Simulation summary

the YAuIn(101̄0) surface (#189) (13.2 Å thick) was studied in MVS, where its work function equals 3.47 eV. A (100) thin film of BaMnN₃ (~8 Å thick, indexed on the ordered crystal's axes) was studied in r²SCAN, where its work function equals 3.72 eV. Within HSE06, a (110) thin film of TiRu₂Si (thickness ≈ 15 Å) is found to have a work function of 4.24 eV. The point defect Y(Am) in a sheet of AmOBr (dopant: Y, 25%) was studied in PBEsol (remark: doubtful), where its work function equals 5.24 eV. A sheet of LaGeI (P-3m1) (1 layer) was studied in rVV10 (remark: doubtful), where its work function equals 4.19 eV. Within r²SCAN+SOC, the NbWMo₄(010) surface (#35) (6.7 Å thick) is found to have a work function of 4.77 eV. Within MGGAC, the (001) surface of La2IrRhB2N2 (P-4m2) (15.0 Å film) is found to have a work function of 1.68 eV. Within r²SCAN, the BaNiSn₂(112̄0) surface (#166) (4.3 Å thick) is found to have a work function of 3.25 eV. the RhAu₂Zn₃(110) surface (#123) (6.4 Å thick) was studied in GAM, where its work function equals 4.49 eV. Within HSE06, the Co₃Si(100) surface (#63) (9.3 Å thick) (remark: doubtful: the cells may be in different spin or electronic states, so their differences needn't come from the stated change) is found to have a work function of 4.17 eV. Within HSE06, the YSc₄Pd₅(110) surface (#123) (4.7 Å thick) is found to have a work function of 3.22 eV. The (010) surface of PtNiCu3 (Imm2) (3.5 Å film) was studied in PBEsol+SOC, where its work function equals 4.84 eV. Within r²SCAN+rVV10, the W₂MoN₃(112̄0) surface (#187) (4.3 Å thick) is found to have a work function of 4.42 eV. the Rh₂Pt(100) surface (#139) (8.1 Å thick) was studied in HSE06, where its work function equals 4.78 eV. Within rev-vdW-DF2, a (100) film of Hf2Co2In (about 7 Å thick (on the ordered crystal's own axes)) is found to have a work function of 3.87 eV. Within BEEF-vdW, the Mg₂La₃Au₃Sn(010) surface (#38) (13.1 Å thick) is found to have a work function of 3.26 eV. Within HSE06, the (100) surface of YScGa (P4/nmm) (10.6 Å film) is found to have a work function of 2.87 eV. The (11-20) surface of ScHf2N3 (P-3m1) (9.5 Å film) was studied in mBEEF, where its work function equals 3.15 eV. Within r²SCAN, the Ni₄Cu(110) surface (#87) (3.9 Å thick) is found to have a work function of 4.43 eV. Within r²SCAN, the Mg₅Sb(100) surface (#65) (4.4 Å thick) is found to have a work function of 3.88 eV. The (110) surface of TaIrSi (Pnma) (9.7 Å film) was studied in r²SCAN+SOC, where its work function equals 4.53 eV. the LaCoC(001) surface (#14) (11.1 Å thick) was studied in r²SCAN, where its work function equals 2.73 eV. the TiTaAl₂C₄(010) surface (#12) (4.6 Å thick) was studied in PBEsol, where its work function equals 4.58 eV. the Co₅Pt₆Ni(001) surface (#71) (11.3 Å thick) was studied in PBEsol, where its work function equals 5.28 eV. Within PBEsol, the TiTaW₄(100) surface (#65) (4.5 Å thick) is found to have a work function of 4.67 eV. An atomically thin sheet of HfSeTe (#6) (2-layer) was studied in r²SCAN+D3(BJ), where its work function equals 4.96 eV. The (110) surface of TiRuFeGe (F-43m) (8.3 Å film) was studied in LDA, where its work function equals 4.65 eV. Within r²SCAN, the BaCd(110) surface (#221) (14.7 Å thick) is found to have a work function of 2.52 eV. Within r²SCAN, the Ca₄Ag₂ZnGa(112̄0) surface (#166) (12.8 Å thick) is found to have a work function of 3.08 eV. the Ba₈Ca(100) surface (#139) (12.8 Å thick) was studied in r²SCAN, where its work function equals 2.33 eV. Within HSE06, the CaPt₂(101̄0) surface (#194) (9.3 Å thick) is found to have a work function of 3.21 eV. A (101̄0) thin film of YbZnPb (thickness ≈ 8 Å) was studied in TM, where its work function equals 4.18 eV.